Crystal & Space group & Theory & Remark & Total magnetic moment per atom [μ_B/atom] \\
\hline
orthorhombic MgSrBaP$_2$ & Cmc2$_1$ & LAK & - & 0.00 \\
monoclinic Ta$_3$YLa$_2$O$_{12}$ & C2/c & r2SCAN meta-GGA & - & 0.00 \\
orthorhombic TiMgCa$_2$O$_5$ & Ima2 & SCAN & - & 0.00 \\
orthorhombic MoSn$_2$GaBe$_2$Ag$_6$Te$_{12}$ & Fmm2 & r²SCAN+rVV10 & the magnetic order is undecided & 0.04 \\
orthorhombic titanium orthosilicate & Pnma & r2SCAN meta-GGA & - & 0.00 \\
tetragonal lutetium digermanate & P4$_1$2$_1$2 & r2SCAN meta-GGA & - & 0.00 \\
orthorhombic Nb$_2$SrSe$_4$ & P2$_1$2$_1$2$_1$ & r²SCAN+rVV10 & - & 0.00 \\
tetragonal ordered Mg$_{0.5}$Hg$_{0.5}$Te & I$\bar{4}$2d & r²SCAN+rVV10 & - & 0.00 \\
Ge3Se4 & C2/m & r2SCAN meta-GGA & - & 0.00 \\
tetragonal Ag$_2$RbTe$_2$ & I4/mmm & r2SCAN meta-GGA & - & 0.00 \\
trigonal Au$_8$Sc$_6$SrKGe$_8$ & P3 & r2SCAN meta-GGA & - & 0.00 \\
monoclinic lithium metavanadate & - & r²SCAN+U & - & 0.00 \\